amorphous InGaZnO4 quenched at 270 K/ps, Zn atom (bonded to 4 O; 2.97 Å from the defect) at an O vacancy holding one H (charge -1; as H on metal; the missing O was bonded to 1 In and 2 Ga; nearest metals Ga at 1.7 Å, Ga at 1.8 Å, In at 2.5 Å, Ga at 3.4 Å and Zn at 3.4 Å)
functional: r²SCAN
remark: such values missed their lab check; a learned potential made the glass; metals trap two of the electrons, and in HSE06 such forms are almost never as stable as charge +1; includes a lasting rearrangement of the glass
zinc-67 quadrupolar coupling C_Q: 24.9 MHz
asymmetry parameter η of the electric field gradient tensor: 0.72

amorphous Al2O3 with 7.2 OH per nm², dicarbonyl(methylcyclopentadienyl)(nitrosyl)molybdenum adsorbed on a full inhibitor layer of bis(dimethylamino)dimethylsilane (bound by SiMe2(NMe2)2 + H* → SiC4H12N* + C2H7N; 1.8 per nm²), 1.11 nm² cell
functional: HSE06-D3(BJ)//r²SCAN+rVV10
remark: not checked against measurements; one patch of a glass that a learned potential made; the slab has a lower form
adsorption energy of the intact molecule, negative when bound: -0.67 eV

4H-SiC (P63mc), F on C's site next to a vacancy of C, 4H polytype, charge 0, spin 1/2, on the quasi-cubic site of C and the quasi-cubic site of C, about C1 symmetry, nucleus: C with 4 Si at 1.86 to 1.89 Å, 4.57 Å from the atom with the most spin
functional: PBEsol on HSE06 geometries
isotropic HFCC for ¹³C: 28.4 MHz
¹³C anisotropic hyperfine parameter b (A∥ = a + 2b): 0.71 MHz
spin density integrated over the atom's Voronoi cell: 0.012 electrons

dissociative electron attachment to gas-phase ZrH2 yielding ZrH⁻ + H
functional: B2GP-PLYP-D3(BJ)//ωB97X-D3(BJ)
remark: not checked against measurements; spin-contaminated
thermochemical threshold at 0 K: 2.30 eV

adsorbed PH3 on amorphous HfO2 at an OH coverage of 6.7 groups per nm², adsorbed without dissociation, 0.84/nm²
functional: rev-vdW-DF2//r²SCAN+rVV10
remark: not checked against measurements; one small patch, and a learned potential made the glass
ΔE_ads (negative means binding): -0.50 eV

Rh(111) with 1.0 Br per nm² on its terrace, etch step *RhBr + *Br → RhBr2(g) (the Rh is an adatom, and takes Br from the terrace), 0.99 nm² cell
functional: transition-state theory on rev-vdW-DF2//r²SCAN+rVV10
remark: not checked against measurements; its electronic state is in doubt; r2SCAN+rVV10's magnetism here may be an artefact; the products lie above the transition state; the saddle may be that of another motion
lg(k/s⁻¹) for passage over the barrier at 25 °C: 9.8
lg(k/s⁻¹) for passage over the barrier at 250 °C: 10.9
lg(k/s⁻¹) for passage over the barrier at 600 °C: 11.5

O at an interstitial site in amorphous In-Ga oxide (In:Ga = 1:5 at. ratio), O_a–O_b peroxo species when q = 0, r(O_a–Ga) = 1.95, 1.98 Å, r(O_b–Ga) = 1.92 Å, r(O_b–In) = 2.58 Å
functional: r²SCAN
remark: a learned potential made the glass; not checked against measurements, and a related check on crystals missed; the RPA puts such levels lower in energy; one site in one model
(−2/0) transition level below the conduction band: 1.37 eV

amorphous mixed oxide of indium, gallium and zinc in the atomic proportions 4:1:1, O atom (bonded to 1 In and 3 Zn at 1.93 to 2.16 Å), pristine structure from quench run 1
functional: r²SCAN
remark: such values missed their lab check; a learned potential made the glass
¹⁷O quadrupole coupling C_Q (eQV_zz/h): 2.84 MHz
asymmetry parameter η of the electric field gradient tensor: 0.46

amorphous mixed oxide of indium, gallium and zinc in the atomic proportions 4:2:3, Zn atom (bonded to 4 O; 3.22 Å from the defect) at interstitial H (charge -1; as H on metal; nearest metals Ga at 1.8 Å, In at 1.8 Å, Zn at 2.5 Å, In at 2.8 Å and Ga at 2.8 Å)
functional: r²SCAN
remark: such values missed their lab check; a learned potential made the glass; usually not the lowest form at this charge
zinc-67 quadrupolar coupling C_Q: -5.4 MHz
asymmetry parameter η of the electric field gradient tensor: 0.05

amorphous In-Ga-Zn oxide (In:Ga:Zn = 1:3:2), Ga atom (bonded to 4 O; 2.50 Å from the defect) at an O vacancy holding two H (charge +2; as one H on metal and a hydroxyl; the missing O was bonded to 2 In and 1 Ga; nearest metals Ga at 1.9 Å, In at 2.1 Å, In at 2.2 Å, Ga at 3.2 Å and Ga at 3.2 Å)
functional: r²SCAN
remark: not checked against measurements; a learned potential made the glass; without the cell's charged background, about 0.2 eV higher per unit of positive charge; with the core hole its sign may differ
Ga 1s BE shift (initial state only) vs. mean Ga BE of the defect-free film: 0.44 eV
Ga 1s binding energy shift without final-state effects, relative to the same atom in the absence of the defect: 0.53 eV

wurtzite GaN with Mg on 16.7% of the cation sites and Ti on 16.7% of the cation sites, stress-free, one quasi-random Ga32Mg8Ti8N48 cell, single domain
functional: PBEsol
remark: the same calculation in r2SCAN+rVV10 missed its lab check
piezoelectric coefficient d33: 6.3 pm/V
piezoelectric coefficient d31: -2.7 pm/V
piezoelectric coefficient d15: -3.2 pm/V
effective piezoelectric coefficient d33,f of a clamped film along c: 4.17 pm/V

gaseous RhOBr2, name: dibromooxorhodium
functional: B2GP-PLYP-D3(BJ)//ωB97X-D3(BJ)
ΔEel(doublet → quartet): 1.02 eV

Gd-doped polar orthorhombic ZrO2 (Pca2₁) with Gd on 6.25% of cation sites and charge-compensating vacancies on 1.56% of O sites, εxx = εyy = -2% referred to the polar phase's (001) plane, this phase's own lowest-energy orientation, one SQS realization, Zr30Gd2O63
functional: r²SCAN+rVV10
remark: not checked against measurements
pseudocubic lattice parameter, shortest axis: 4.986 Å
length of the middle pseudocubic axis: 5.171 Å
max(apc, bpc, cpc): 5.307 Å

BaTaSe3 (P63/mmc), r2SCAN structure
functional: PBEsol + Boltzmann transport with a constant mean free path
remark: the same calculation in r2SCAN missed its lab check; without dispersion, so weakly bound layers or chains may lie too far apart; so anisotropic that a polycrystal's value can lie far from the mean
ordinary Hall coefficient R0 at 295 K in a weak field parallel to a (negative for electron-like carriers): -7.74 ×10⁻¹⁰ m³/C
295 K low-field ordinary Hall coefficient (B along c, electrons negative, holes positive): -32.5 ×10⁻¹⁰ m³/C
direction-averaged initial slope dρ_H/dB of the ordinary Hall resistivity at 295 K (negative if electron-like): -16.0 ×10⁻¹⁰ m³/C

bare Ru(0001), reaction HfCp(NMe2)3 → C11H22HfN3* + H* (by C-H scission; HfCp(NMe2)3 = (cyclopentadienyl)tris(dimethylamido)hafnium) at a full inhibitor layer of 1-hexyne (bound by BuCCH → C6H9* + ½ H2; 6.3 per nm²), 1.57 nm² cell, gas at 10 Pa
functional: transition-state theory on optB88-vdW//r²SCAN+rVV10
remark: not checked against measurements; from a constrained structure, not a true saddle; with estimated vibrations
activation energy for reaction out of the adsorbed state from the Arrhenius equation at 250 °C: 8.50 eV
decadic logarithm of the rate coefficient in s⁻¹ for reaction out of the adsorbed state at 250 °C: -73.5
log10 of the reactive sticking probability at 250 °C: -85.9

amorphous SiO2 film surface with an areal OH density of 4.1/nm², Si2Cl6 adsorbed on a full inhibitor layer of (dimethylamino)trimethylsilane (bound by SiMe3(NMe2) + H* → SiC3H9* + C2H7N; 2.8 per nm²), 1.45 nm² supercell, gas pressure 10 Pa
functional: transition-state theory on rev-vdW-DF2//r²SCAN+rVV10
remark: not checked against measurements; one patch of a glass that a learned potential made; the slab has a lower form; with estimated vibrations
log₁₀ of the equilibrium fractional surface coverage of the undissociated molecule at 400 °C, reactions excluded: -10.4